DFT results

YScInAl (P4mm), cadmium dopant on an indium site, on 1 of 8 sublattice sites / r²SCAN / density of states within about 0.4 eV of the Fermi level 0.552 states/eV per atom
Au3In4 (I-43d), neutral indium antisite on the gold site, supercell size: 28 atoms / vdW-DF-C09 / density of states within about 0.4 eV of the Fermi level 0.342 states/eV per atom
LaLuTa2N4O2 (Fmm2) / HSE06 / electron effective mass 0.44 electron masses
BaMg2Sb2 (I4/mmm), lithium dopant on a magnesium site, on 1 of 18 sublattice sites / r²SCAN / lattice constant a 4.589 Å / lattice constant c 14.61 Å / mean distance from the doped site to its 8 nearest neighbours 3.033 Å / change in volume per atom -0.752 %
LiCaAs (P4/nmm), (001) surface, 13.7 Å film / HSE06 / ionization energy 2.88 eV
In6P5As (C2) / PBEsol / bulk modulus 65 GPa
Ta10Nb, slab cut parallel to the (001) plane, ≈7-Å-thick layer, film plane {510} in the underlying cubic frame, outermost Ta exchanged for W / PBEsol / mean distance to the nearest neighbour 2.667 Å / height between the outermost atoms 5.764 Å / distance from a replaced site to the nearest atom of the rest of the film 2.610 Å
Ta4Rh5In(110) slab (P4/mmm), 4.1 Å thick film / HSE06 / calculated band gap 0.00 eV
In5GaP3As3 (Pmm2), germanium dopant on a phosphorus site (site 3 of 3), on 1 of 6 sublattice sites / SevenNet-0+D3(BJ) (machine-learned potential) / substitution energy 0.72 eV
GaAl3P2Sb2 (Cm), Ge substituting for Sb (site 2 of 2), 1 in 12 / LDA / calculated widest gap near the Fermi level 0.389 eV / calculated gap between filled and empty levels 0.000 eV
Cs3ZnH5 (I4/mcm), gold dopant on a zinc site, on 1 of 4 sublattice sites / r²SCAN+D3(BJ) / net spin moment of the cell 1 μB / largest spin moment on one atom 0.172 μB
SnGeSeTe (Cc), bismuth dopant on a tin site, on 1 of 8 sublattice sites / LDA / calculated gap between filled and empty levels 0.000 eV
LaAu4(001) slab (I4/mmm), 9.7 Å thick film / r²SCAN+SOC / work function 3.84 eV
SrCaZn2As3 (P-1), neutral vacancy on the arsenic sublattice (7-fold site), 28-atom cell, chemical potentials of the pure elements / GAM (remark: doubtful: it includes the strain energy of another functional's geometry) / formation energy 1.96 eV
Ti3Ta2NbRu6 (P4mm), neutral vacancy on the titanium sublattice (site 1 of 3), supercell size: 24 atoms / HSE06 / density of states within about 0.4 eV of the Fermi level 0.334 states/eV per atom
Y3PtAu2In3 (P31m), neutral Y-on-In antisite, 27-atom cell / r²SCAN / mean outward shift of the defect site's first shell of neighbours 0.011 Å / largest shift of a host atom 0.123 Å